Simulation summary

| Formula | Space group | Method | Result |
|---|---|---|---|
| tetragonal CaZn2Ga2 | No. 139 | r²SCAN | nearest neighbours (Zn–Zn) 2.44 Å; nearest neighbours (Zn–Ga) 2.57 Å; nearest neighbours (Ca–Zn) 3.17 Å |
| monoclinic Ba2InBiSb | No. 11 | r²SCAN+rVV10 | states at Fermi level with spin-orbit coupling 0.20 per eV per atom |